Crystal & Symmetry & Case & Functional & Remark & Result \\
\hline
YZnAsO & R-3m & (11-20) surface, 3.9 Å film & SOGGA & - & conduction band minimum below the vacuum level 3.17 eV \\
Zr3AlC2 MAX phase & P63/mmc, No. 194 & - & HSE12 & - & density of states within about 0.4 eV of the Fermi energy 0.203 states/eV per atom \\
AgAu5Zn3Ga6 & P-62m & close pair & DFT-r2SCAN & - & density of states within about 0.4 eV of the Fermi energy 0.344 states/eV per atom; pair interaction energy (negative = attractive) 0.048 eV \\
ScNbO4 & C2/c, No. 15 & - & MACE-MPA-0 (machine-learned potential) & - & minimum optical phonon frequency ω_min at the Γ point (imaginary modes negative) 122.5 cm^-1 \\
Y2CoAl & P4/mmm, No. 123 & - & DFT-PBEsol & - & density of states within about 0.2 eV of the Fermi energy 0.513 states/eV per atom; ⟨vF⟩ 3.742 10⁵ m/s; spin polarization near EF 7.50 %; largest on-site spin moment 0.873 μB \\
Ga7P6As & R3m, No. 160 & - & r2SCAN+SOC & - & theoretical widest gap in the density of states around EF 1.542 eV; theoretical E_gap (HOMO-LUMO) 1.542 eV \\
KHgC2N2I & Cmcm, No. 63 & Vac_I^0, 28-atom cell & DFT-r2SCAN & - & mean outward displacement of first-shell atoms from the defect site -0.110 angstrom; largest displacement of a host atom 0.164 angstrom \\
AuSn4 & - & thin film exposing the (010) face, about 12 Å thick, with Sb for the outermost Sn & DFT (LDA) & - & theoretical energy gap 0.00 eV \\
SrMg2As2(10-11) surface & P-3m1, No. 164 & 16.9 Å film & rSCAN & - & conduction band minimum below the vacuum level 2.27 eV \\
LaCO3F & P-62m & - & SevenNet-l3i5 (machine-learned potential) & - & cell volume per atom 12.7 A^3/atom \\
Pt2B & P63/mmc, No. 194 & Ta_Pt, 1 in 16 & DFT-HSE06 & - & density of states within about 0.4 eV of the Fermi energy 0.354 states/eV per atom \\
BaAlAs2O8 & P-3m1 & - & DFT-HSE06 & - & heat of formation -1.84 eV atom⁻¹ \\
ordered NaSbSe1.5S0.5 & Pm, No. 6 & - & LAK & - & average electron effective mass 0.25 m0 \\
CuSbSe(100) surface & Pmn21, No. 31 & 3.8 Å film & HSE03 & doubtful: this k-mesh is coarse for a metal & IP 4.91 eV \\
PtPdSi2 & P21/m & (010) surface, 5.3 Å film & DFT-r2SCAN & - & density of states within about 0.2 eV of the Fermi energy 0.390 states/eV per atom \\
PdAuSb2(10-10) surface & P-3m1, No. 164 & 3.7 Å film & LDA+SOC & - & density of states within about 0.2 eV of the Fermi energy 0.211 states/eV per atom \\